Calculated properties

At the mTASK level, HfSiC2 in R3m, no. 160 shows a strong-absorption onset (α = 10 μm⁻¹) of 2.475 eV, a reflectance R at λ = 589 nm of 28.18 %, a real refractive index (589 nm) of 3.253, an absorption index k at 589 nm of 0.174, a real refractive index (193 nm) of 2.482 and an absorption index k at 193 nm of 1.977.